Crystal & Symmetry & Functional & Remark & Magnetization M [μB/atom] \\
\hline
molybdenum monosulfide & C2/m & r²SCAN+rVV10 & - & 0.00 \\
P2O2Te & Cmce & r²SCAN+rVV10 & - & 0.00 \\
RhPbO3 & Cmcm & r²SCAN & - & 0.00 \\
MoPtS4 & Pm & r²SCAN+rVV10 & - & 0.00 \\
Mg6IrO8 & Fm-3m & r²SCAN & the magnetic order is undecided & 0.07 \\
Ca2ThTe4 & Cmmm & r²SCAN & - & 0.00 \\
KSbTe2 & R-3m & r²SCAN+rVV10 & - & 0.00 \\
cadmium bromide & Pa-3 & r²SCAN+rVV10 & - & 0.00 \\
ZnGe(NH3)2S3 & R3 & HSE06 & - & 0.00 \\
Sc3PtC4 & Immm & r²SCAN & - & 0.00 \\
ordered Ga0.5Al1.5O3 & Pc & r²SCAN & - & 0.00 \\
Co3Fe3CrNb3Ge2 & P3m1 & r²SCAN & - & 0.38 \\
Ac2NI3 & Pbcn & vdW-DF-cx & - & 0.00 \\
LiHfPtGa & F-43m & r²SCAN & - & 0.00 \\
TbH3 & Pmma & r²SCAN & 4f moments left out & 0.00 \\
CuC5 & P-3m1 & r²SCAN+rVV10 & - & 0.00 \\
AlSc3O6 & R-3 & r²SCAN & - & 0.00 \\
CoFe7Ta3Zr & P3m1 & r²SCAN & - & 1.37 \\
potassium amide & P21/m & SCAN & - & 0.00 \\
ScAuO & P-1 & r²SCAN+rVV10 & - & 0.00 \\
Li2NiMn(PO4)2 & P21/m & r²SCAN+U & - & 0.00 \\
ZrTi3Cr2Mn6 & P3m1 & r²SCAN & - & 0.58 \\
CrMoC & Pna21 & r²SCAN & - & 0.00 \\
NbRuLiNaO6 & Pc & r²SCAN & - & 0.00 \\
Co3NiS4 & P-3m1 & r²SCAN+rVV10 & the magnetic order is undecided & 0.00 \\
Zn3Rh4Ge & Im-3m & r²SCAN & - & 0.00 \\
Al2Au5SrAs & Pmmn & r²SCAN & - & 0.00 \\
FeScGeTe & P3m1 & r²SCAN & - & 0.00 \\
V3Sc2Sb4 & P63/mmc & r²SCAN+rVV10 & the magnetic order is undecided & 0.01 \\
V3SiC2 & P63/mmc & r²SCAN & - & 0.00 \\
V4ZrCu12Se16 & I-43m & r²SCAN & - & 0.12 \\
211 MAX phase AlNb2C & - & r²SCAN & - & 0.00 \\